Q: What does harmonic transition-state theory on RPBE//rev-vdW-DF2 give for the reaction Si3H8* → SiH3SiH2* + SiH3* on Si-terminated CoSi2(111) precovered with 2.7 Me-amd per nm² (1.49 nm² cell, Me-amd: N,N'-dimethylacetamidinate) (remark: the layer has a lower arrangement that the search missed; the barrier may be too high, as the path starts above the reactants' lowest state; the layer rearranges into a higher form than its reference, and a lower one may exist)?
A: The log10 of the reactive sticking probability at 300 °C, assuming no blocking by the layer is -26.8.

Q: What does DD-PBE0 on HSE06 geometries give for a Se_Si center in zinc blende SiGe in F-43m (quasi-Td defect in the ordered alloy, charge q = +1, spin state S = 1/2)?
A: The total spin population on the Ge atoms is 0.69 electrons, the total spin population on the Se atoms is 0.04 electrons and the total spin population on the Si atoms is 0.27 electrons.

Task: estimate the r²SCAN result for S at the coincidence interface of Mo(110) with N-terminated wurtzite AlN(000-1) (one solute atom per 0.84 nm², matched at 6:5 surface cells, rotated by 19.5°, AlN strained by 1.4% and -0.6%) (remark: not checked against measurements; an idealized interface, with no sites tried inside the AlN).
Answer: segregation energy at the preferred site with respect to the substitutional position in bulk Mo (negative = exothermic) -2.51 eV

Task: estimate the GGA-PBEsol result for the band of the N-H stretch of NH bonded to Hf and Si (one mode per cell) at the reacting site after the step N-H* + Hf(NMe2)4 → N-Hf(NMe2)3* + HNMe2 on amorphous Si3N4 with 4.3 NH2 and 4.3 NH per nm² (1.2 nm² cell) (remark: not checked against measurements; one small patch, and a learned potential made the glass; the product may have lower forms).
Answer: IR intensity per cell with the field normal to the surface 0.9 km/mol

Task: estimate the PBE0-D3(BJ)/SMD//B3LYP-D4 result for the aqueous cleavage of the Si-N bond of Si(OH)3-NHSi(OH)3 (a cluster model of silicon nitride) by OH⁻ with N(CH3)4⁺ (3 further explicit waters, etchant at 1 mol/L, its parts already together, associative path) (remark: this method missed its lab check).
Answer: ΔG of the reactant complex vs. separated reactants (25 °C) -32.3 kJ/mol, relative Gibbs energy of TS1 (Si-O bond forming and H transfer, 25 °C, separated reactants taken as zero) 13.2 kJ/mol, Gibbs free energy of the first intermediate (adduct) relative to the separated reactants at 25 °C 3.7 kJ/mol, Gibbs free energy of the second transition state (H transfer) relative to the separated reactants at 25 °C 21.4 kJ/mol, relative free energy at 25 °C of the adduct formed as the second intermediate, with the sum of the isolated reactants set to zero -24.1 kJ/mol and Gibbs free energy change from the isolated reactants to transition state 3 (silicon–nitrogen bond scission) at 25 °C -16.5 kJ/mol

Task: estimate the ωB97M-V//r²SCAN+rVV10 result for the ligand transfer F* + Ga(CH3)3 → CH3* + GaF(CH3)2, which hands CH3 to a top Ga atom (originally bonded to 5 F) on GaF3(01-12) at its fivefold site (2.01 nm² cell) (remark: not checked against measurements).
Answer: energy of reaction between the separated reactants and the separated products 0.19 eV, energy of the adsorbed product state with respect to the separated reactants -2.02 eV and reaction energy of the product desorption step 2.22 eV

Q: What does r²SCAN give for (100) cleavage with Ru replacing Ti atoms at the fracture plane in TiN (titanium mononitride) in Fm-3m (Ru sheet, 2.79 per nm² or 1 per 4 primitive cells of the plane, charge-balanced cell, cut between atomic planes 2.12 Å apart, Ti and N outermost on either side, post-cleavage relaxed surface with Ru)?
A: The Bader charge on Ru is 0.78 e, the nearest Ru–N separation is 2.167 angstrom, the height h_Ru above the highest host surface atom is -0.13 angstrom and the magnetic moment on the Ru atom is 0.72 μ_B.

Task: estimate the HSE result for an interstitial O atom close to the interface between SiO2 and 4H-SiC(11-20) (1.1 Å into the 4H-SiC from interface 2, bonded to 2 Si at charge 0, bonded to 2 Si at charge -2, Fermi level at the VBM of 4H-SiC, against O2 molecules) (remark: one site in one model; its rebonding leaves an atom further out short of a bond; its depth differs with its charge; not checked against measurements).
Answer: defect formation energy in charge state -1 2.30 eV

Q: What does rev-vdW-DF2//r²SCAN+rVV10 give for the etch step (*C)2(*CH)CH + H2O(g) → (*C)2(*CH)C(OH) + H2(g) (H2O replacing H) on diamond(100)-(2×1), with one H on each dimer atom (1.01 nm² cell) (remark: r2SCAN+rVV10 missed its lab check on barriers)?
A: The activation energy from the adsorbed state is 4.22 eV, the energy of the transition state with respect to the infinitely separated reactants is 4.12 eV, the activation energy of the reverse reaction starting from the adsorbed products is 3.44 eV and the ΔE_overall (maximum of later-state minus earlier-state energy, incl. desorption) is 4.22 eV.

Q: What does r²SCAN+rVV10 give for a surface O atom (bonded to H and Zr, and to Ga of the adsorbate; level with the adsorbate-free surface's top heavy atom; one of 2 alike) beside the adsorbed product of the step O-H* + GaMe3 → O-GaMe2* + CH4 on hydroxylated m-ZrO2(-111) with 2.3 terminal OH, 2.3 bridging OH and 2.3 H2O per nm² (at a coverage of 0.75/nm²) (remark: the product may have lower forms)?
A: The bond length d(O-H) is 0.97 angstrom, the bond length d(O-Zr) is 2.20 angstrom and the substrate–adsorbate bond distance d(O–Ga) is 1.93 angstrom.

Q: What does RPBE//rev-vdW-DF2 give for the reaction MoH2(EtCp)2* → MoH(EtCp)2* + H* on Mo(110) precovered with 9.1 NH per nm² (supercell area of 1.75 nm²) (remark: the layer has a lower arrangement that the search missed; the barrier may be far too high, as the path may not begin at the reactant's lowest pose)?
A: The ETS − E(gas-phase reactant) is 1.12 eV and the TS energy shift, covered minus clean surface, gas-referenced is 3.08 eV.

Q: What does transition-state theory on r²SCAN+rVV10 give for the reaction Si-O + H2S → Si-SH + H-O of one molecule with one Si-O bond in amorphous HfSiO4 (at one 1.61 Å bond picked for a low transition state and for a low product, with the attacked Si bonded to 4 O, and the leaving O to 1 Si and 1 Hf at an angle of 137° to the bond) (remark: not checked against measurements; a learned potential made the glass; other bonds change too; the highest of 2 saddles; includes the molecule's move from another atom, where it may react more easily; the attacked bond doesn't fully break; a higher saddle may lie on the way; no tunnelling or back reaction)?
A: The lg A at 25 °C (prefactor A in s⁻¹, incl. ZPVE contribution) is 13.6, the lg A at 400 °C (prefactor A in s⁻¹, incl. ZPVE contribution) is 12.9 and the lg A at 900 °C (prefactor A in s⁻¹, incl. ZPVE contribution) is 12.7.

Q: What does r²SCAN+rVV10 give for the reaction O-H* + (O)2ZrCl2* → (O)3ZrCl* + HCl (later ligand exchange; following O-H* + ZrCl4 → O-ZrCl3* + HCl and then O-H* + O-ZrCl3* → (O)2ZrCl2* + HCl; the grafted Zr is bonded to two O and one OH of the surface) on hydroxylated α-Al2O3 substrate, (0001) face, bridging OH site density 15.3 nm⁻² (1.37 nm² supercell) (remark: other bonds change too)?
A: The change in zero-point energy on reaction to the separated products is -0.17 eV.

Q: What does PBEsol (partly with r²SCAN force constants) + T-matrix and Boltzmann transport give for a Si_i center in monoclinic gallia (q = +4, defect density 1×10²⁰ cm⁻³, without phonon-carrier scattering, orientational average) (remark: the same calculation in r2SCAN missed its lab check on dopants that give free carriers; the defect's scattering is probably a little low; rough, as a distortion around the defect is nearly unstable)?
A: The kL (T = 200 K) is 11.2 W/m·K, the kL (T = 400 K) is 7.10 W/m·K and the kL (T = 600 K) is 5.36 W/m·K.

Q: What does HSE06//r²SCAN+rVV10 give for HCl-adsorbed anatase TiO2(101) (7.8 HCl/nm², initially bare) (1.16 nm² supercell) (remark: a rebuilt layer, which a real surface needn't reach)?
A: The highest occupied state of the slab's upper half relative to the vacuum level is -8.72 eV and the CBM of the slab's upper half vs. vacuum is -5.58 eV.

Q: What does r²SCAN+rVV10 give for the reaction CH2CH(CH3)2* → H* + CH2C(CH3)2(g) (β-hydride elimination; the group's β H atom goes to a surface Ge atom that is two bonds from its site) at the two atoms of one dimer (Ge-CH2CH(CH3)2 and Ge-H) on otherwise bare Ge(001)-(2×1) (2.56 nm² supercell) (remark: not checked against measurements)?
A: The E_rxn to fully separated products is 1.79 eV, the ΔE_rxn (adsorbed products, before desorption) is 0.77 eV and the E_des (product) is 1.01 eV.

Task: estimate the r²SCAN on HSE06 geometries result for the In_Ga–Li_Ga pair in wurtzite gallium(III) nitride (charge 0, spin 1, about C1 symmetry, nucleus: Ga with 4 N at 1.91 to 1.96 Å, 1.96 Å from the atom with the most spin) (remark: the isotropic part lacks core polarization; in a test radical the isotropic part was over 25% off the all-electron value).
Answer: ⁶⁹Ga isotropic hyperfine coupling -48.0 MHz and ⁶⁹Ga anisotropic hyperfine parameter b (A∥ = a + 2b) 1.12 MHz

Task: estimate the LAK on r²SCAN geometries result for a metal with a share of the trapped electrons at interstitial H (charge -1; with two electrons trapped on metals) in a-InGaZnO (In:Ga:Zn = 1:1:4) (remark: such values missed their lab check, which had only other elements; a learned potential made the glass; some sites may ionize in a larger cell; some sites aren't minima in HSE06; some sites include a lasting rearrangement of the glass; most sites are probably less stable than at charge +1).
Answer: average absolute ¹¹⁵In quadrupole coupling constant C_Q over 26 sites occupied by In 306 MHz, lower end of the range of ¹¹⁵In C_Q magnitudes at 26 indium sites 172 MHz, highest absolute value of C_Q(¹¹⁵In) across 26 sites occupied by indium 498 MHz, 1σ variation over 26 In sites in the unsigned ¹¹⁵In NMR quadrupolar coupling C_Q 94 MHz, site-averaged magnitude of C_Q for ¹¹⁵In coordinated to 3 O (12 sites) 314 MHz and site-averaged magnitude of C_Q for ¹¹⁵In coordinated to 4 O (10 sites) 285 MHz

Task: estimate the transition-state theory on RPBE with r²SCAN+rVV10's prefactor result for one adsorbed magnesium atom at a step with a triangular microfacet (B type) on the (111) surface of copper (remark: the same calculation in r2SCAN+rVV10 missed its lab check on barriers).
Answer: rate constant k(25 °C) per path for hops along the step's lower edge 4.5e+09 s⁻¹, rate constant k(100 °C) per path for hops along the step's lower edge 1.6e+10 s⁻¹ and rate constant k(250 °C) per path for hops along the step's lower edge 7.1e+10 s⁻¹

Q: What does HSE give for a Pb_Zn center in wurtzite zinc(II) oxide (q = +1, S = 1/2, approximately C_3v symmetry)?
A: The total spin population on the O atoms is 0.76 electrons, the total spin population on the Pb atoms is 0.22 electrons and the total spin population on the Zn atoms is 0.02 electrons.

Q: What does optB88-vdW//rev-vdW-DF2 give for the reaction Ti(N(CH3)2)4* → Ti(CH3NCH2)(N(CH3)2)3* + H* on Si/Ti-terminated C54-TiSi2(131) (axes a < b < c) (remark: the same calculation in rev-vdW-DF2 missed its lab check)?
A: The activation energy (Ea) relative to the adsorbed reactant state is 0.99 eV and the ETS − E(gas-phase reactant) is -1.90 eV.

Q: What does B2GP-PLYP-D3(BJ)//ωB97X-D3(BJ) give for dissociative attachment of an electron to an isolated WOCl4(py) molecule to give WOCl3(py) and an atomic chlorine anion (py: pyridine) (remark: not checked against measurements)?
A: The thermodynamic threshold energy at 0 K is -0.93 eV.

Q: What does r²SCAN+rVV10//rev-vdW-DF2 give for the reaction cyclo[C(CH2C)CHCHCHCH]* → CHCHCHCHCCH2C* on Ir(100) (remark: the same calculation in rev-vdW-DF2 missed its lab check)?
A: The activation energy (Ea) relative to the adsorbed reactant state is 1.07 eV.

Q: What does HSE give for the Ga_Si–O_i pair in 4H-carborundum (lowest formation energy configuration for each q) (remark: not checked against measurements)?
A: The (+/0) donor level above the valence band is 0.51 eV, the pressure coefficient of the (+1/0) charge transition level with respect to the valence band edge is 2 meV/GPa and the pressure coefficient of the energy separation from the (+1/0) level up to the CBM is 0 meV/GPa.

Q: What does TASK give for a Si dangling bond (backed by three N) after O addition, near the interface of Si3N4 on the polar faces of Al0.25Ga0.75N (a-Si3N4/Al0.25Ga0.75N(000-1) N-face, interface 2, 1.0 Å into the a-Si3N4) (remark: one site in one model; a lower structure may be missing; the passivant also bonds to other atoms; its rebonding leaves an atom further out short of a bond; the same calculation in HSE06 missed its lab check)?
A: The E(+1/-1) − EV, with EV of Al0.25Ga0.75N is 1.40 eV.

Q: What does rev-vdW-DF2 give for the reaction HI* → H* + I* on Rh(111) precovered with 1.9 (Cp) per nm² (1.57 nm² cell) (remark: this method missed its lab check on clean surfaces' barriers; the saddle is mainly another motion than the bond's breaking)?
A: The activation energy (Ea) relative to the adsorbed reactant state is 0.04 eV and the reverse barrier referenced to the products adsorbed separately is 2.12 eV.

Q: What does r²SCAN give for N_Si–H near the SiO2-on-Si(001) interface, model 2 (3.1 Å on the silicon side of interface no. 1) (remark: one site in one model; not checked against measurements)?
A: The hydrogen binding energy (positive when bound, relative to the free atom) for a charge-conserving reaction at q = 0 is 3.14 eV, the binding energy Eb with respect to a free H atom (EF at the Si VBM, Eb > 0 if bound) is 3.14 eV, the binding energy Eb with respect to a free H atom (EF at Si mid-gap, Eb > 0 if bound) is 3.14 eV and the energy required to remove H as a free atom with EF at the bottom of the Si conduction band is 3.04 eV.

Q: What does optB88-vdW//rev-vdW-DF2 give for the reaction CH2C* → CHC* + H* on Mo/Si-terminated tetragonal MoSi2(110) (remark: the same calculation in rev-vdW-DF2 missed its lab check; a much lower path may exist)?
A: The activation energy (Ea) relative to the adsorbed reactant state is 1.71 eV.

Task: estimate the optB88-vdW//rev-vdW-DF2 result for the reaction AlI3* → AlI2* + I* on Al/Sc-terminated Al3Sc(111) precovered with 7.7 Br per nm² (1.16 nm² cell) (remark: the same calculation in rev-vdW-DF2 missed its lab check on clean surfaces' barriers).
Answer: activation energy (Ea) relative to the adsorbed reactant state 1.53 eV and ETS − E(gas-phase reactant) 0.68 eV

Q: What does RPBE ΔSCF on r²SCAN+rVV10 geometries give for a C atom (bonded to 3 H and C) of intact adsorbed BuOH on adsorbate-free Co(0001) (at a coverage of 1.19/nm²) (remark: not checked against measurements; the hole is probably overscreened in this small cell)?
A: The core-level C 1s binding-energy shift (relative to C bonded to 3 H and C in gaseous BuOH, after adding the adsorbate-free surface's work function) is -0.78 eV.

Q: What does optB86b-vdW on r²SCAN geometries give for a Rh_Au center in AuAl2 (purple gold) in Fm-3m (remark: not checked against measurements)?
A: The defect formation energy of dissolved Rh, chemical potentials fixed by bulk Rh and bulk Au is -0.94 eV.

Q: What does rev-vdW-DF2//r²SCAN+rVV10 give for the reaction Zr* + 4 F* + 2 Hdmae(g) → Zr vacancy + ZrF2(dmae)2(g) + 2 HF(g) (dmae = 2-dimethylaminoethoxide) at a top Zr atom (originally bonded to 6 F; already out on the surface, 6.4 Å from its lattice site) on fluorinated (-111) surface of monoclinic ZrO2 with 18.0 F atoms per nm² (reconstructed surface, 1.33 nm² cell) (remark: r2SCAN+rVV10 missed its lab check on which materials etch; the surface has many rebuilt forms, and lower ones may exist; the surface is metastable, as it has a lower form)?
A: The ΔE_rxn per atom removed (overall reaction) is 1.88 eV.